Calculated properties

crystal	space group	method	remark	ΔE_f [eV/atom]
Cd2Pb2STe3	P3m1	hybrid DFT (HSE06)	-	-0.46
InPd3Mg4	No. 123	DFT (r2SCAN)	-	-0.58
NiRu2	No. 189	hybrid DFT (HSE06)	doubtful: it includes the strain energy of another functional's geometry	0.24
GaCoSr	No. 129	hybrid DFT (HSE06)	-	-0.05